stannite Cu2HgGeTe4 (space group I-42m) by HSE06 => theoretical largest Eg near the Fermi energy 0.383 eV, theoretical HOMO-LUMO gap 0.383 eV
Y2LuAu5 (space group Amm2) by LDA (remark: doubtful: it includes the strain energy of another functional's geometry) => E_form -0.87 eV atom⁻¹
Na5H4F (space group C2/m), (110) face, 9.5 Å film by r²SCAN+D3(BJ)-ATM => E_vac − E_VBM 4.32 eV
ZrSn3S7Te (space group P3m1) by HSEsol => density of states N(E) averaged over approximately EF ± 0.4 eV 0.143 states/eV per atom
MgScHfFe (space group P4mm), neutral Hf self-interstitial (Hf_i), 32-atom cell, from the pure elements by HSE06 (remark: doubtful: it includes the strain energy of another functional's geometry) => E_f 3.19 eV
Ba2H2Br3Cl (space group Pm) by PBEsol => E_form -1.84 eV atom⁻¹
NaHS (space group R3m), S-site Sb (SbS), 1 in 12 by mBEEF (remark: doubtful: it includes the strain energy of another functional's geometry) => substitution energy E_sub 3.50 eV
Fe2ZnAl (space group I4/mmm), Zn-site Hg (HgZn), 1 in 9 by PET-OMat-S (machine-learned potential) => substitution energy E_sub 1.35 eV
Mn2CoAl (space group F-43m), Cd substituting for Mn (next to 4 Co and 4 Mn), 1 in 16 by PBEsol (remark: doubtful) => substitution energy E_sub 2.23 eV
Co4Pt3 (space group I4/mmm) by PBEsol+DMFT => maximum dynamically screened moment of a d shell in the paramagnetic state 1.247 μB, maximum equal-time d-shell moment 1.786 μB, mass enhancement factor 3.044
LaRh2Si2 (space group I4/mmm) by r²SCAN-L => density of states N(E) averaged over approximately EF ± 0.2 eV 0.534 states/eV per atom
Ag4Al3 (space group Immm) by HSE06 => theoretical energy band gap 0.00 eV